DFT results

When Σ3 (112)[1-10] symmetric tilt grain boundary of CsCl-structured NiAl with C in interstitial sites (solute coverage 1.24 atoms/nm²) is calculated with PBEsol + Landauer transport (remark: the same calculation in r2SCAN missed its lab check on pure metals' clean boundaries), the RA_doped − RA_clean is 0.087 fΩ m², the Sharvin-corrected specific resistance is 0.368 fΩ m², the average probability of electron reflection is 27.9 % and the Landauer conductance divided by cross-sectional area is 0.7583 ×10¹⁵ S/m².